[HSE06, as a correction to r2SCAN+rVV10] SiBAsO₆ in No. 4, (100) surface plane, against: CdTe: IP (HSE06) = 11.07 eV, EA (HSE06) = 4.31 eV
[r2SCAN] RbZr₂O₂N in No. 194: enthalpy of formation = -2.41 eV per atom
[r2SCAN] Mn₂ZnB₂ in No. 65: ρ = 6.59 g/cc, decomposition energy (negative if stable) = 107 meV per atom, energy of cohesion = 4.33 eV per atom, DOS(E_F) = 0.27 per eV per atom
[r2SCAN+rVV10] CsPt₂In₃ in No. 129: computed energy gap = 0.00 eV
[PBEsol] Sc₈C₅F₃ in No. 115: surface energy for the energetically favored orientation and termination = 1.04 J/m²
[r2SCAN] Ti₄Au₃N₂ in No. 194: magnetic moment = 0.00 μB per atom
[r2SCAN] BaPa₃N₃Te in No. 129, no spin: computed energy gap = 0.00 eV
[r2SCAN+rVV10] GeSe₂ in No. 43: enthalpy of formation = -0.29 eV per atom [experimental value: GeSe2 (phase not stated): formation enthalpy -90 kJ/mol (298 K)]
[r2SCAN] TaNb₃₈O₄₀ in No. 1, neutral O monovacancy (V_O), O-rich: formation enthalpy = 1.83 eV
[r2SCAN] Ca2LaYGa2O8 in Pmc21: mean atomic volume = 12.4 Å³/atom
[HSE06] Ga₅Al₆SbAs₁₀ in No. 44: computed E_g (direct) = 1.31 eV, computed band gap in the presence of spin-orbit coupling = 1.27 eV, ρ = 4.45 g/cc, decomposition energy (negative if stable) = 10 meV per atom
[r2SCAN] Th₂Tc₂FeCoSi₄ in No. 72, (001) surface plane: work function Φ = 2.80 eV
[r2SCAN] Ni₂Pd₂Pt₅ in No. 139, (001) surface plane: surface energy = 1.77 J/m²
[r2SCAN] PbGe12Si11O48 in P1, (101) surface (remark: may be polar): surface energy = 1.29 J/m²
[r2SCAN] PtAs2 in Pa-3: ρ = 10.56 g/cc, energy of cohesion = 4.40 eV per atom [experimental value: density 10.6 g/cm³ (sperrylite, printed as specific gravity)]
[r2SCAN] Fe2Co4PdPt8Al in P4/mmm (remark: the magnetic order is undecided): maximum local magnetic moment = 3.29 Bohr magnetons, spontaneous magnetization = 0.91 T, abs((N_↑ − N_↓)/(N_↑ + N_↓)) at E_F = 53 %, lowest energy among non-FM spin configurations, referenced to FM = 1 meV per magnetic atom
[r2SCAN] MnRu2Ga3 in P4/nmm: ρ = 9.44 g/cc, decomposition energy (negative if stable) = 53 meV per atom, energy of cohesion = 4.39 eV per atom, DOS(E_F) = 0.28 per eV per atom
[LDA] La₂Pt₆Si in No. 166: ρ = 15.24 g/cc, decomposition energy (negative if stable) = -8 meV per atom, DOS(E_F) = 0.37 per eV per atom
[r2SCAN] PdCuAl₂ in No. 225: shear modulus = 54 GPa, tensile modulus = 144 GPa
[r2SCAN] Sc₂ZrTaReOs₃ in No. 25, (312) surface plane: surface energy = 2.81 J/m²
[HSE06 with spin-orbit coupling] Li₂Cu₂SiTe₃Se in No. 8: E_g,dir − E_g (HSE06+SOC) = 0.24 eV, spin–orbit lowering of the HSE06 gap E_g = 0.13 eV
[r2SCAN] MgWN₂ in No. 194, O interstitial (Oᵢ): binding energy of an extra oxygen atom to the host lattice = -1.35 eV, change in cell volume induced by one extra oxygen atom = 11.6 Å^3, change in total magnetic moment of the cell on adding one O atom = 0.00 Bohr magnetons
[HSE06+D3] WSbAsSe₂ in No. 29: computed E_g (direct) = 1.23 eV, computed band gap in the presence of spin-orbit coupling = 0.93 eV, ρ = 8.21 g/cc, decomposition energy (negative if stable) = 66 meV per atom
[r2SCAN] K₂Sn₂O₃ in No. 134, (110) surface plane: surface energy = 0.53 J/m²